First-principles data

Formula  Space group  Case  measured  Functional  Remark  Result
monoclinic NiAu5  C2/m, monoclinic  -  -  EAM (force field)  doubtful: it relaxed to a cell whose proportions differ from the given one's by over 8%  K0 165 GPa
half-Heusler TiNiSb  -  platinum-for-nickel substitution (Pt_Ni), substituted fraction x = 1/8  -  TM  doubtful: it includes the strain energy of another functional's geometry  substitution energy -0.13 eV
Sr2SnO4  Cmce  As substituting for O (4-fold site), 1 in 16  -  PBEsol  doubtful  total spin magnetic moment of the cell 0.333 μB; largest atomic spin magnetic moment 0.092 μB
trigonal BiGaTeO6  P312, trigonal  -  -  SevenNet-l3i5 (machine-learned potential)  -  cell volume per atom 13.3 Å³ per atom
monoclinic aluminum niobate  C2/m, monoclinic  cadmium-for-niobium substitution (Cd_Nb), substituted fraction x = 1/6  -  HSE06  doubtful  calculated maximum gap around the Fermi energy 1.851 eV; calculated occupied-unoccupied gap 0.580 eV; total spin magnetic moment of the cell 1 μB; largest atomic spin magnetic moment 0.938 μB
monoclinic ordered Hf0.8Zr0.2Se1.6Te0.4  Cm, monoclinic  free-standing 2D crystal, 1L  -  HSE06+D3(BJ)  doubtful: this k-mesh is coarse for a metal  E_vac − E_VBM 5.35 eV
tetragonal MgB2S4(1 0 1) surface  I4/m, tetragonal  12.3 Å thin film  -  PBEsol  -  γ_surf 0.37 J/m²
trigonal ordered Hf0.5Zr0.5S1.25Se0.75  P3m1, trigonal  arsenic-for-sulfur substitution (As_S) (site 5 of 5), substituted fraction x = 1/15  -  r²SCAN+D3(BJ)  -  total spin magnetic moment of the cell 1 μB; largest atomic spin magnetic moment 0.392 μB
monoclinic Ge5Si(0 1 0) surface  P21/m, monoclinic  hydrogen-terminated film, 8.0 Å thick  -  optB88-vdW  -  E_vac − E_VBM 4.25 eV
Pb2PdCl6  P21/c  (001) surface, 8.1 Å film  -  r²SCAN+rVV10  -  E_vac − E_VBM 6.79 eV
MgCd3HgSeTe4  P1  -  -  PET-OMat-S+D3(BJ) (machine-learned potential)  -  cell volume per atom 33.0 Å³ per atom
triclinic Ti8ZnSb2  P-1, triclinic  neutral zinc antisite on the titanium site (Zn_Ti) (site 1 of 4), 33-atom simulation cell  -  r2SCAN  -  density of states within about 0.4 eV of the Fermi energy 1.002 states/eV per atom
orthorhombic indium monosulfide  Pnnm, orthorhombic  -  band gap = 1.9 eV (orthorhombic)  HSE06  -  calculated maximum gap around the Fermi energy 2.201 eV; calculated occupied-unoccupied gap 2.201 eV
cubic Cr2CoGe  F-43m, cubic  -  -  PBEsol  doubtful  lowest Γ-point phonon frequency excluding acoustic modes (imaginary reported as negative) 188.6 1/cm
Mn3Fe4  I4/mmm  -  -  PET-OMat-S (machine-learned potential)  -  enthalpy of formation 0.05 eV per atom
gamma-copper(I) iodide(1 1 0) surface  F-43m, cubic  12.6 Å thin film  bulk CuI (F-43m): band gap = 3.0 eV  GLLB-SC  -  calculated lowest direct band-gap energy E_dir 3.133 eV